[DFT-r2SCAN] VTiTbN4 [Pnma]: ρ = 6.90 g/cm3, signed distance to the hull of all other phases (positive above) = 112 meV/atom
[DFT-r2SCAN] fluorite-type SrBr2, (331) surface plane: γ_surf = 0.22 J/m²
[DD-r²SCANH] CaSO4 [Cm]: minimum direct energy gap less the fundamental gap with the dielectric-dependent hybrid DD-r²SCANH = 0.25 eV
[r²SCAN+U] WMnSrO6 [P2_1/c]: ρ = 6.47 g/cm3, signed distance to the hull of all other phases (positive above) = 58 meV/atom
[DFT-r2SCAN] InLi4O2 [P-3m1]: ΔE_f = -1.50 eV/atom
[r²SCAN+U+rVV10] VSnO2 [P1]: maximum on-site magnetic moment = 1.50 μB, μ_0M = 0.05 T, absolute DOS spin polarization at E_F = 1 %, FM stabilisation energy against the most favourable competing order = -10 meV per magnetic atom
[r²SCAN+U] Ti4Fe11O20 [C2/c]: ΔE_f = -2.13 eV/atom
[PBEsol+DMFT at 600 K with a fixed double counting] CoBaN [Cmcm], double counting: fixed, bands: pbesol, kelvin: 600: minimum of the magnetic-ion character at the VBM and at the CBM (DMFT, 0 if gapless or if the gap is set by a wide band) = 0.00 %
[DFT-HSE06] Nb2LuRb3O8 [P-3m1]: calculated energy band gap = 6.01 eV
[r²SCAN+rVV10] Ga3S7 [Cm]: magnetization M = 0.00 μB per atom
[r²SCAN+rVV10] YYbI5 [C2/m]: ΔE_f = -1.67 eV/atom
[DFT-r2SCAN] Zn2V5Nb [P-4m2]: ΔE_f = 0.00 eV/atom
[r²SCAN+rVV10] Ga2O5Se [P-1]: ρ = 5.24 g/cm3, signed distance to the hull of all other phases (positive above) = 34 meV/atom, cohesive energy = 4.47 eV/atom
[DFT-r2SCAN] GeRu2O5 [Pmn2_1]: magnetization M = 0.00 μB per atom
[DFT-HSE06] PtF2 [P21/c]: calculated lowest direct bandgap = 1.95 eV
[r²SCAN+rVV10] SnZr2MgO6 [R-3]: magnetization M = 0.00 μB per atom